* interstitial H near the interface of amorphous SiO2 on amorphous InGaZnO4, 1.9 Å into the amorphous InGaZnO4 from interface 2, bonded to 1 O at charge +1, bonded to 1 O at charge -1: hybrid DFT (HSE06) (remark: one site in one model; one charge is only metastable; the H stays a proton, with its electrons on the stack's own atoms; this method missed its lab check) +1/0 trap level above the valence band edge of amorphous InGaZnO4 4.35 eV, (+1/0) charge transition level below the CBM of amorphous InGaZnO4 -1.73 eV, +1/0 trap level above the valence band edge of amorphous SiO2 5.52 eV, (+1/0) charge transition level below the CBM of amorphous SiO2 1.95 eV
* Sn on Ga's site with added H near the interface of amorphous Al2O3 on amorphous InGaZnO4, 0.6 Å into the amorphous InGaZnO4 from interface 1: HISS (remark: one site in one model; a metastable level in HSE06; includes a wider rearrangement of the stack; the same calculation in HSE06 missed its lab check) +1/0 trap level above the valence band edge of amorphous InGaZnO4 2.16 eV